First-principles data

An O atom (in CH3O; bonded to C, and to Si of the surface) of reacted SiPh(OMe)3 (split into C8H11O2Si (on O) and CH3O (on Si)) on dried a-SiO2 with strained, exposed Si atoms and 1.4 free OH groups per nm² (0.69 nm⁻² coverage) was studied in r2SCAN ΔSCF on r2SCAN+rVV10 geometries (remark: its lab check passed, but had no case like this; one small patch, and a learned potential made the glass; the surface is metastable, as it has a lower form; other products may be lower), where its O 1s XPS binding energy referred to the vacuum level of the surface before adsorption and calibrated to a single measured peak equals 537.42 eV, its O 1s binding energy shift relative to the substrate peak equals -0.74 eV, its initial-state contribution to the O 1s core-level shift relative to the substrate peak equals -0.83 eV and its O 1s final-state shift vs. the substrate line equals 0.09 eV.